Within scalar-relativistic MP2, a single gas-phase pair of neutral P and Xe atoms (most stable electronic state found, E = 0 for the dissociated atoms) (remark: not checked against measurements) is found to have an interaction energy ΔE_int at 1 Å of 157.9 eV, an interaction energy ΔE_int at 1.1 Å of 110.6 eV, an interaction energy ΔE_int at 1.2 Å of 77.67 eV, an interaction energy ΔE_int at 1.3 Å of 54.08 eV, an interaction energy ΔE_int at 1.4 Å of 37.31 eV and an interaction energy ΔE_int at 1.5 Å of 25.60 eV.
interstitial oxygen near the interface between amorphous HfO2 and the underlying amorphous In3GaZn2O8 (1.8 Å into the amorphous In3GaZn2O8 from interface 1, bonded to 1 Hf + 1 In + 1 O at charge +2, bonded to 2 Hf + 1 Zn at charge -2) was studied in DFT-HSE06 (remark: one site in one model; its depth differs with its charge; this method missed its lab check), where its Fermi-contact term A_iso for O-17, atom of highest spin density, q = -1 equals -48.8 MHz.
Within ωB97M-V//ωB97X-D3(BJ), gaseous Sc(OH)2 (name: dihydroxoscandium) (remark: not checked against measurements) is found to have an IP_vert of 6.07 eV, an adiabatic ionisation energy of 5.96 eV, a VEA of 0.57 eV, an adiabatic EA of 0.64 eV and a VDE of the anion of 0.61 eV.
a bilayer of α-In2Se3-type In2S3 (fourfold side up) on α-In2Se3-type In2S3 (fourfold side down) with its upper layer shifted 5/6 of the cell's long diagonal from AbBcA AbCcA stacking (sites lettered from the bottom, anions in capitals, AbBcA BcAaB is at 1/3) was studied in r2SCAN+rVV10 (remark: not checked against measurements), where its energy relative to AbBcA BcAaB stacking equals 52.69 meV per unit cell and its vdW gap d_vdW (atomic plane to atomic plane) equals 3.302 Å.